With revTPSS, we obtain for Pb6TeS2Se3 in No. 8 an enthalpy of mixing ΔH_mix from the Cm end members Pb2SSe and Pb2TeSe of 5.546 meV per atom.